Compound  Symmetry  Theory  Remark  Conduction-band effective mass [m0]
cubic Ba$_2$ScVO$_6$  Fm$\bar{3}$m, #225  r²SCAN  -  0.96
Cd3Zn2STe4  Cm  PBEsol+D3(BJ)  -  0.06
In2AlP2As  Cm  r2SCAN+D4  -  0.10
Ca2OBrI  C2/m  r2SCAN+D4  -  0.87
rhombohedral MgCdZnS$_3$  R3m, #160  LMBJ  -  0.30
rhombohedral SnSc$_2$Se$_4$  R$\bar{3}$m, #166  r2SCAN+rVV10  -  1.00
tetragonal Fr$_5$CuO$_2$Po  P4/mmm, #123  r2SCAN+rVV10  doubtful: the gap is so narrow that the bands may be inverted  0.37
trigonal Ca$_3$Se$_2$Te  P$\bar{3}$m1, #164  N12  -  0.37
orthorhombic Al$_2$NP  Pmn2$_1$, #31  vdW-DF2  -  0.28
monoclinic FrCsIn$_2$S$_4$  C2, #5  TASK  -  0.52
tetragonal HgTl$_2$Cl$_2$  I4/mmm, #139  LDA  -  0.34
orthorhombic K$_2$Li$_4$BiSb  Pmm2, #25  r²SCAN  -  0.22
tetragonal B$_4$P$_2$AsSb  P$\bar{4}$m2, #115  optB88-vdW  -  0.32
tetragonal MgAl$_2$GeN$_4$  I$\bar{4}$2m, #121  r²SCAN  -  0.34
monoclinic In$_3$GaAlAs$_5$  Cm, #8  r²SCAN  -  0.04
tetragonal Li$_2$PdH$_4$  I4/mmm, #139  EV93  -  0.39
tetragonal ScIn$_4$N$_5$  I4/m, #87  PBEsol  -  0.13
trigonal CoAg$_3$C$_6$As$_6$  P$\bar{3}$1m, #162  LDA  doubtful: it relaxed to a cell whose proportions differ from the given one's by over 8%  0.89
cubic Ca$_6$ZrS$_8$  Fm$\bar{3}$m, #225  PBEsol  -  0.58
SnCdHg3S5  R3m  TASK  -  0.20
Li2CaI4  C2/m  r²SCAN  -  0.82
tetragonal Na$_2$ZnSiTe$_4$  I$\bar{4}$, #82  PBEsol  -  1.40
ScAlO3  Pm-3m  PBEsol  -  0.59
rhombohedral Cd$_6$HgTe$_7$  R3m, #160  PBEsol  doubtful: the gap is so narrow that the bands may be inverted  0.03